Simulation summary

We ran HSE06 on rhombohedral CsRb2SbF6 (R3, #146) (remark: doubtful: it includes the strain energy of another functional's geometry) and found that its energy of mixing ΔE_mix (reference states: Rb3SbF6 and Cs3SbF6, both in space group R3) is 3.073 meV atom⁻¹.